At the harmonic transition-state theory on RPBE//rev-vdW-DF2 level, the surface reaction Al(CH3)(ads) + H(ads) → Al(ads) + CH4(ads) on Rh(100) shows a base-10 logarithm of the per-site forward rate constant in s⁻¹ at 200 °C and unit coverages of -3.3, a base-10 logarithm of the per-site forward rate constant in s⁻¹ at 300 °C and unit coverages of -0.5, a base-10 logarithm of the per-site forward rate constant in s⁻¹ at 400 °C and unit coverages of 1.5 and a log10 of the reverse rate constant in s⁻¹ at 300 °C, per site at unit coverages of 2.2.
According to RPBE//r²SCAN+rVV10, the reaction W(CO)5* → W(CO)4* + CO* (further dissociation; following W(CO)6 → W(CO)5* + CO*; the grafted W is bonded to four Mo of the surface) on Mo(110) clean surface (periodic surface cell, 1.12 nm²) (remark: not checked against measurements; the products lie above the transition state; the saddle covers only part of the step) has an activation energy (largest minimum-to-saddle rise) of 0.47 eV.
At the HSE06 on r²SCAN geometries level, a Zn atom (bonded to 4 O; 3.82 Å from the defect) at interstitial H (charge -1; as H on metal; nearest metals Zn at 1.7 Å, In at 1.9 Å, Zn at 2.2 Å, Zn at 3.3 Å and In at 3.5 Å) in amorphous oxide with a metal composition of In:Ga:Zn = 5:1:6 (remark: such values missed their lab check; a learned potential made the glass; usually not the lowest form at this charge) shows a ⁶⁷Zn NMR quadrupolar coupling parameter C_Q of 21.7 MHz.
According to HSE06 ΔSCF, a Ge atom (bonded to 1 P at 2.40 Å and 3 Ge at 2.45 to 2.48 Å; bonded to the added P; 2.0 Å into the Ge from the interface) at a Ge dangling bond (backed by two Ge and one O) with P in place of the Ge (charge 0; 0.6 Å into the Ge from the interface) in a stack of SiO2 on Ge(001) (remark: atoms' shifts narrowly missed their lab check; one small model of the interface) has a Ge 2p BE shift vs. the same atom without the defect of 0.10 eV.
At the r2SCAN level, Ca2Pt2Cd (Immm) (remark: not checked against measurements) shows an A_FS (sum of spin-up and spin-down) of 20.9 Å⁻², an average Fermi velocity of 7.68 ×10⁵ m/s and a density of states at the Fermi level of 0.403 states/(eV atom).
At the HSE06 level, Pd replacing Sn (Pd_Sn) in ordered inverse spinel zinc orthostannate (P4122) shows an emission FWHM at 300 K for hole capture in charge state -1 of 0.68 eV.
At the rev-vdW-DF2 level, the reaction NiCp(NO)* → Ni(Cp)* + NO* on Ni/Si-terminated NiSi(111) precovered with 2.6 Si per nm² (cell cross-section 1.16 nm^2) shows a d_TS(Ni-N), breaking bond of 2.76 angstrom, a ν_imag of the transition state (magnitude, slab frozen) of 56 cm⁻¹, a q_ads(TS), net Bader charge of -2.28 e and a ZPE difference between transition state and initial state of -0.02 eV.
At the binary-encounter-Bethe (BEB) theory on G0W0 levels//ωB97X-D3(BJ) level, gaseous OsBr4 (name: osmium tetrabromide) (remark: not checked against measurements; a ground state's spin is unsure) shows a 10 eV total electron ionisation (EI) cross-section of 0.442 Å², a 12 eV total electron ionisation (EI) cross-section of 1.62 Å², a 15 eV total electron ionisation (EI) cross-section of 5.48 Å², a 20 eV total electron ionisation (EI) cross-section of 11.4 Å², a 30 eV total electron ionisation (EI) cross-section of 18.3 Å² and a 50 eV total electron ionisation (EI) cross-section of 22.9 Å².